[HSE06] MgAl2Se4 (space group Pc, monoclinic): computed minimum direct band gap = 3.76 eV, bandgap calculated with spin–orbit coupling (SOC) = 3.65 eV
[r²SCAN+rVV10] BaZn3O4 (space group I-42m, tetragonal): ΔEf = -1.87 eV/atom
[r²SCAN+U] Ba4Mn3Po(PO4)8 (space group C2/m, monoclinic) (remark: the magnetic order is undecided): maximum atomic magnetic moment μ_max = 2.63 Bohr magnetons, volume magnetization μ0M = 0.05 T, lowest energy among non-FM spin configurations, referenced to FM = -3 meV per magnetic atom
[r2SCAN] Pt3InSn5 (space group C2/m, monoclinic), interstitial H atom: Eb of one added H atom = -1.04 eV, change in cell volume induced by one extra hydrogen atom = 8.8 Å³, change in the cell's net magnetic moment due to a single hydrogen interstitial = 0.00 Bohr magnetons
[PBEsol] Hf3N4 (space group P-1): ΔEf = -1.66 eV/atom
[r2SCAN] TiV3W6Hg2 (space group P4/nmm): density = 14.37 g cm⁻³, energy above the lowest-energy combination of other phases = 42 meV atom⁻¹, E_coh per atom = 5.67 eV/atom, Fermi-level density of states = 0.50 per eV per atom
[HSE06] AcF3 (space group P6_3/mmc, hexagonal): computed minimum direct band gap = 9.05 eV
[r2SCAN] FeGeSi30 (space group P1, triclinic), (10-1) facet, nonmagnetic calculation (remark: perhaps lowered by a distortion): γ_surf = 1.43 J/m²
[HSE06+D3] alpha-SnO: total magnetic moment per atom = 0.00 Bohr magnetons per atom
[r2SCAN] Pt8Ge (space group I4/mmm, tetragonal): V/N = 15.2 Å^3/atom
[r2SCAN] Hg4Hf5N4 (space group R-3m, rhombohedral): density = 13.75 g cm⁻³, energy above the lowest-energy combination of other phases = 51 meV atom⁻¹, E_coh per atom = 5.23 eV/atom, Fermi-level density of states = 0.35 per eV per atom
[r²SCAN+D4] Cd(NH3)2F2 (space group C2/m, monoclinic): rigidity modulus = 19 GPa, tensile modulus = 52 GPa
[r²SCAN+U+rVV10] MnCH3PO3·H2O (space group Pmn2_1, orthorhombic): maximum atomic magnetic moment μ_max = 4.23 Bohr magnetons, volume magnetization μ0M = 0.00 T, lowest energy among non-FM spin configurations, referenced to FM = -8 meV per magnetic atom
[r2SCAN] Ca2Al6O11 (space group Pnnm, orthorhombic): density = 3.23 g cm⁻³, energy above the lowest-energy combination of other phases = 18 meV atom⁻¹, E_coh per atom = 6.30 eV/atom
[r2SCAN] Hf2GaC (space group R-3m): density = 11.25 g cm⁻³, E_coh per atom = 6.56 eV/atom, Fermi-level density of states = 0.394 per eV per atom
[r2SCAN] Zn2B9N9 (space group P-62m, hexagonal), nonmagnetic calculation: density = 2.66 g cm⁻³, E_coh per atom = 6.24 eV/atom, Fermi-level density of states = 0.053 per eV per atom
[r2SCAN] Pb3CdRu4O14 (space group R-3m, rhombohedral): ΔEf = -1.22 eV/atom
[HSE06] Rb3InSb2 (space group Ibam, orthorhombic): computed minimum direct band gap = 1.24 eV, bandgap calculated with spin–orbit coupling (SOC) = 1.11 eV
[r²SCAN+U] Mg3Mn2O6 (space group C2/m, monoclinic): maximum atomic magnetic moment μ_max = 3.29 Bohr magnetons, volume magnetization μ0M = 0.00 T, lowest energy among non-FM spin configurations, referenced to FM = -26 meV per magnetic atom
[r²SCAN+U] ZnNi9O4(OH)8F4 (space group P2/m, monoclinic) (remark: the magnetic order is undecided): total magnetic moment per atom = 0.18 Bohr magnetons per atom
[PBEsol] CsNi3Ge4 (space group R-3m, rhombohedral): rigidity modulus = 22 GPa, tensile modulus = 52 GPa
[r²SCAN+rVV10] Cs6PdI4 (space group R-3c, rhombohedral): computed Eg = 1.46 eV
[r2SCAN] K4Hf3Ti9N16 (space group P1, triclinic): ΔEf = -1.56 eV/atom
[r2SCAN] Hg4Ti2Te3S (space group P-3m1, trigonal): ΔEf = -0.55 eV/atom